Simulation summary

Calculations on CsKS (cesium potassium sulfide) (R-3m) with PBEsol yield a volume of 37.6 Å³/atom.
With r2SCAN, we obtain for intermetallic TiMnRhPb (F-43m) a density of 11.13 g/cm³, a mean distance to the nearest neighbour of 2.714 Å, a lattice constant a of 6.268 Å and a mean distance from the Pb site to its 8 nearest neighbours of 2.714 Å.